Computed values

When GaSb/In0.5Al0.375Ga0.125As on In0.625Al0.375As(001) is calculated with HSE06+SOC, the electron barrier from the first layer into the second is -0.533 eV, the hole barrier from the first layer into the second is 0.962 eV, the calculated first layer's gap is 0.688 eV and the calculated second layer's gap is 1.12 eV.
When the Ge1−xSnx (x = 0.125)/Si1−xGex (x = 0.375) interface, (110) orientation, at the in-plane lattice constant of Ge0.9Sn0.1 is calculated with HSE06+SOC, the electron barrier from the first layer into the second is 0.0180 eV, the hole barrier from the first layer into the second is 0.424 eV, the calculated first layer's gap is 0.295 eV and the calculated second layer's gap is 0.737 eV.